Computed values

[DFT (r2SCAN)] NaPt2Si2 (I4/mmm, no. 139): volumetric mass density = 9.29 g/cm3, atomization energy per atom = 5.00 eV/atom, Fermi-level density of states = 0.441 per eV per atom
[DFT (r2SCAN)] Ge7Te8 (P-3m1): ΔHf = -0.03 eV/atom